Pb2Ta2O7 (Cmc2_1, no. 36) / HSE06 / theoretical minimum direct energy gap: 4.39 eV / theoretical band gap with SOC: 4.02 eV / D_calc: 9.42 g/cm^3 / energy relative to competing phases: 39 meV per atom
Hf2Ni3Rh3 (Pmmm, no. 47) / r2SCAN / bulk modulus K: 212 GPa
Sc2Ir5AlB2 (P4/mbm, no. 127), (101) slab / r2SCAN / surface energy: 2.69 J m-2
Pd6AgHg5 (P2/m) / r2SCAN+rVV10 / D_calc: 14.31 g/cm^3 / energy relative to competing phases: -5 meV per atom / cohesive energy: 3.05 eV/atom / electronic density of states at the Fermi level N(EF): 0.23 per eV per atom
V2C (P-3m1) / r2SCAN / Wulff-averaged surface energy: 2.82 J m-2 / Wulff area fraction of the main facet family: 63 % / flatness of the equilibrium crystal habit: 1.04 / elongation of the equilibrium morphology: 1 / sphericity (Wulff construction): 0.90 / nanoparticle formation energy (size 5 nm): -0.307 eV/atom
ordered Sn0.75Ge0.25O2 (Immm, no. 71), Ni substitutional on Ge (Ni_Ge) / r2SCAN, against HSE06's band edges / acceptor level position above Ev: 1.75 eV / depth of the defect's deepest level from the nearer band edge: 1.13 eV
CaWF6 (R-3, no. 148) / r2SCAN+U / average volume per atom: 16.6 A^3/atom
KV3O7 (Pmmn, no. 59) / r2SCAN / ΔHf: -2.57 eV/atom
Er5S7 (C2/m) / r2SCAN (remark: 4f levels left out) / theoretical E_gap: 0.00 eV
Cs2HgSiTe4 (I-42m, no. 121), (211) slab / r2SCAN+rVV10 / surface energy: 0.29 J m-2
orthorhombic SrCeO3 / HSE06 / theoretical minimum direct energy gap: 4.22 eV / theoretical band gap with SOC: 3.99 eV
Cs2Mn2C12O12·2H2O (P2_1/c, no. 14) / r2SCAN / D_calc: 3.08 g/cm^3 / energy relative to competing phases: 123 meV per atom / cohesive energy: 5.48 eV/atom